| Compound | Space group | Case | Method | Total releasable O2 content by weight [%] |
|---|---|---|---|---|
| sodium periodate | P21/c | species: O2, start: crystal | DFT-r2SCAN | 29.9 |